Hf3NbO8 (P-4m2) (-0.75% biaxial strain in the (001) plane) was studied in LDA (remark: doubtful: the average over energy may be far from the value at the Fermi level itself, and can even change the other way), where its density of electronic states g(E) within roughly 0.4 eV on either side of the Fermi level equals 0.303 states/eV per atom. Within PBEsol, Ni3 Sb1 (I4/mmm, No. 139) is found to have a ρ of 9.952 g cm⁻³, an average distance from each atom to its closest neighbor of 2.589 Å, a unit-cell parameter a of 3.710 Å, a unit-cell edge length c of 7.222 Å and a Sb-site bond length averaged over the 12 nearest neighbours of 2.600 Å.